DFT results

[HISS] Ba9 In4 (I4/m): density of states within about 0.4 eV of the Fermi energy = 0.996 states/eV per atom
[HSE06] A15 Mo3Sn, Zr replacing Mo (Zr_Mo), substituted fraction x = 1/24: density of states within about 0.4 eV of the Fermi energy = 0.445 states/eV per atom
[PBEsol] O8 Ti1 V1 W2 (Imm2): density of states within about 0.4 eV of the Fermi energy = 0.510 states/eV per atom, G_Hill = 108.8 GPa, Hill-averaged Young's modulus = 285.6 GPa, Poisson's ratio (Voigt–Reuss–Hill average) = 0.313, longitudinal sound velocity v_l (polycrystalline) = 7.160 km s⁻¹, polycrystalline shear wave velocity = 3.735 km s⁻¹
[PBEsol] Au8 Cr1 (I4/mmm), Pt replacing Au (Pt_Au) (next to 10 Au and 2 Cr), substituted fraction x = 1/24: density of states within about 0.4 eV of the Fermi energy = 0.423 states/eV per atom, spin polarisation near the Fermi level = 22.83 %, maximum local spin moment = 3.713 μB